Calculated properties

[rev-vdW-DF2//r2SCAN+rVV10] GaF3(01-12) with a single extra GaF3 formula unit, reaction GaBr* + 2 F* → GaF2Br(g) at the added Ga atom (originally bonded to 6 F), 2.01 nm² surface cell (remark: not checked against measurements): desorption energy of the etching product = 2.08 eV
[optB88-vdW on rev-vdW-DF2 geometries] bare Mo(110), ordered monolayer of the phosphonic acid C7H9O3P (R-PO(OH)2 → RPO3H* + ½ H2, R = benzyl) (remark: this kind of calculation missed its lab check): SAM packing density with the lowest energy per adsorbate (3.58 vs 4.09 vs 4.77) = 4.09 molecules/nm²
[RPBE//r2SCAN+rVV10] clean (111) surface of Cu, reaction Cl* + SiH3* → SiH3Cl (ligand's removal by a reducing agent's fragment; following SiH3Cl → SiH3* + Cl*; the grafted Si is bonded to three Cu of the surface), 0.88 nm² surface cell (remark: not checked against measurements; a lower path may exist): activation energy barrier (E_a) = 0.91 eV, reverse barrier from the adsorbed products = 0.45 eV
[DFT (r2SCAN)] H interstitial transport along the (113) twin in C54-structured TiSi2, axes ordered a < b < c (remark: not checked against measurements): defect segregation energy with respect to bulk TiSi2 (negative = bound) = -0.60 eV
[r2SCAN with HSE06 band edges] cubic SrTiO3 [Pm-3m], Er on Ti's site, with the pure elements as reservoirs (remark: the guest's 4f shell is frozen; not checked against measurements): formation energy with the Fermi level at midgap = 2.09 eV, lowest-formation-energy charge state at midgap = -1 e
[ωB97M-V/C-PCM//B3LYP-D4] HF2⁻ attack on a Ge(OH)3-OGe(OH)3 cluster representing GeO2 with Ge–O bond rupture in aqueous medium, no added explicit water, 1 mol L⁻¹ etchant, associative reaction path (remark: this method missed its lab check; with so few waters the separated reactants lie too high, so the etchant seems too reactive): Gibbs free energy of association of the separated reactants into the reactant complex at 25 °C = -18.1 kJ/mol, relative Gibbs energy of TS1 (Ge-F formation, 25 °C, separated reactants taken as zero) = -10.6 kJ/mol, G_rel of the intermediate (adduct, 25 °C, separated reactants as reference) = -24.2 kJ/mol, free energy of the product complex with respect to the isolated reactants at 25 °C = -44.6 kJ/mol
[RPBE on r2SCAN geometries] monoclinic ZrO2(001) after hydroxylation, with 7.5 bridging OH per nm², recoil ejection of OH from the surface, OH with 2 O-Zr bonds to the surface given a translational kick straight out along the normal, its O starting 0.48 Å under the highest atom, in a 1.07 nm² cell at 0 K (remark: not checked against measurements): neutral OH removal energy at frozen geometry = 5.20 eV
[ωB97M-V/SMD//B3LYP-D4] the aqueous cleavage of the Sc-O bond of ScCl2(H2O)-OSc(OH)2(H2O) (a cluster model of Sc2O3) by HF, 3 further explicit waters, etchant at 1 mol/L, a path on which the metal first binds the new group (remark: this method missed its lab check; the metal has fewer neighbors than in many solids, so may react far more easily than its film; the metal may hold too few waters; ωB97M-V's barriers on metals are below measured ones; forms with a further bridge, which can be much lower, were left out): effective activation Gibbs energy at 25 °C (maximum rise above the lowest preceding minimum, reactants included) = 57.2 kJ/mol, base-10 logarithm of the per-bond Eyring rate in s⁻¹ at 25 °C and an etchant concentration of 1 mol L⁻¹ = 2.8
[ωB97M-V/SMD//B3LYP-D4 with no outer waters] [In(C3H4N2)2(OH)(H2O)3]2+ in water, octahedral, singlet, ligand bound by 2 ring N, protonated at ring N ×2; ligand, in any protonation state: imidazole: HOMO level = -9.454 eV, E_LUMO (possibly a diffuse state) = 0.213 eV, solvation energy ΔE_solv in implicit solvent = -783.8 kJ/mol, total dipole moment (COM origin) = 6.18 D
[r2SCAN with HSE06 band edges] PZT 50/50 [R3m], Pd_{Pb}, at the 3a Wyckoff position with 9 O nearest neighbours, average distance 2.77 Å (remark: a lower state may be missing; a charge may not be stable; such peaks were too low in GaN): E_em (radiative h⁺ capture, initial charge -1) = 1.18 eV
[RPBE] O diffusion along the Σ11 (113)[1-10] symmetric tilt grain boundary in fcc Ag (remark: the same calculation in r2SCAN missed its lab check): migration activation energy E_m of the O interstitial along [1-10] = 0.58 eV, migration activation energy E_m of the O interstitial along [33-2] = 0.60 eV
[CCSD(T)//ωB97X-D3(BJ)] gas-phase dissociative ionization e⁻ + ZrH(vinyl)3 → Zr(vinyl)3⁺ (rearranged) + H + 2 e⁻ (remark: not checked against measurements): thermodynamic threshold (T = 0 K) = 8.88 eV
[RPBE] TiN(100)-supported Mg_2 cluster (bare support), lowest-lying isomer found, unreacted with the support (remark: the same calculation in r2SCAN+rVV10 missed its lab check): E_b = [n E_adatom/slab − E_cluster/slab − (n − 1) E_slab]/n = 0.24 eV, adatom detachment energy (one atom, final state an isolated adatom) = 0.48 eV, ΔE per atom relative to bulk metal = 0.85 eV, E_b/n relative to isolated gas-phase atoms (positive = bound) = 0.48 eV
[PW6B95-D3(BJ)//ωB97X-D3(BJ)] gas-phase addition of SiH2Cl2 onto Ta((CH3)3CN)(N(CH3)2)3, yielding the adduct Ta(SiH2ClNC(CH3)3)(N(CH3)2)3Cl (remark: not checked against measurements): singlet TS enthalpy at 298 K with respect to the isolated reactants (step 2 of 2) = -12.2 kJ/mol
[PBEsol on r2SCAN geometries] Pd_i in amorphous HfO2, in the 0 charge state, mean over the most stable site of each cell (remark: not checked against measurements; a learned potential made the glass; the glass settled further in some cells): solution energy relative to bulk Pd = 1.49 eV, solution energy relative to an isolated Pd atom = -2.95 eV
[r2SCAN+rVV10] one Zn atom on substrate-free monolayer 1H-WSe2 with a W-centred vacancy including three of its first-shell Se atoms (cut from the top face), adsorbed state reached from the upper face, periodic substrate layer of 77 atoms: E_HOMO − E_vac (atom side) = -5.26 eV, ε_LUMO relative to E_vac on the atom's side = -4.62 eV
[r2SCAN on HSE06 geometries] hexagonal La2O3 [P-3m1], Hf on La's site next to N on O's site, charge +1, spin 1/2, on the O site with 6 La at a mean 2.73 Å, about C1 symmetry, nucleus: O with 4 La at 2.36 to 2.48 Å, 4.88 Å from the atom with the most spin (remark: this charge is never the stable one; in a test radical the isotropic part was over 25% off the all-electron value): ¹⁷O isotropic hyperfine coupling constant = -5.53 MHz, anisotropic ¹⁷O hyperfine coupling constant b (A∥ = a + 2b) = -2.44 MHz
[LAK on r2SCAN geometries] AlSb (F-43m) with Si on 6.25% of the Sb sites (1.1×10²¹ cm⁻³), periodic array of neutral dopants, at the undoped r2SCAN+rVV10 lattice, no spin-orbit coupling (remark: the same calculation in HSE06 missed its lab check): hole conductivity effective mass = 0.450 m0, unscreened free-carrier plasma energy = 1.81 eV
[PBE0-D3(BJ)//ωB97X-D3(BJ)] gas-phase Mn(CO)3⁺ production via e⁻ + Mn(NH2)(CO)3 → Mn(CO)3⁺ + NH2 + 2e⁻ (remark: not checked against measurements): thermodynamic threshold (T = 0 K) = 9.72 eV
[DFT (r2SCAN)] MoP [P-6m2], Cd on P's site, rich limits set by the pure elements or spontaneous vacancies, ignoring other compounds (remark: not checked against measurements): Cd impurity formation energy in the Mo-rich limit, referenced to bulk Cd = 2.62 eV, Cd impurity formation energy in the P-rich limit, referenced to bulk Cd = 4.03 eV
[DFT (r2SCAN)] m-ZrO2 (space group P21/c) with substitutional Y at 3.12% of cation sites and H at 1.56% of anion sites, zero pressure, one Zr31YO63H SQS: ε_r^S (static, mean) = 19.8, smallest principal value of ε_r^S (static) = 16.4, median principal value of the static relative permittivity tensor, constant strain = 20.7, largest eigenvalue of the static dielectric tensor at fixed strain = 22.2
[DFT (r2SCAN)] alpha-alumina [R-3c], Zn_{Al}-Y_{Al} pair, most stable geometry for each charge state (remark: the supercell may bias an open shell's anisotropy; not checked against measurements): lowest principal value of the defect elastic dipole, q = +1, Fermi energy at the valence-band maximum (expansion positive) = 24.7 eV, median eigenvalue of P_ij for q = +1 and E_F = E_v (positive = lattice expansion) = 27.7 eV, largest elastic dipole eigenvalue at charge +1, Fermi energy at the valence-band maximum (positive if the lattice expands) = 30.4 eV
[LAK on r2SCAN geometries] amorphous Ga-Zn mixed oxide with a molar Ga-to-Zn ratio of 1:5, Ga atom (bonded to 4 O; 3.97 Å from the defect) at an O vacancy (charge 0; the missing O was bonded to 4 Zn; nearest metals Zn at 1.5 Å, Zn at 1.8 Å, Zn at 1.9 Å, Zn at 2.5 Å and Zn at 3.3 Å) (remark: such values missed their lab check; a learned potential made the glass): ⁷¹Ga QCC (C_Q) = -9.7 MHz
[TASK] tungsten substituting for zinc together with added hydrogen near the amorphous Al2O3/amorphous InGaZn4O7 interface, depth in a-Al2O3 = 0.0 Å, relative to interface 1 (remark: one site in one model; the glass itself may hold the carrier; the passivant doesn't stay bonded at the defect; includes a wider rearrangement of the stack; its depth differs with its charge; the same calculation in HSE06 missed its lab check): +3/+2 trap level above the valence band edge of amorphous InGaZn4O7 = 1.89 eV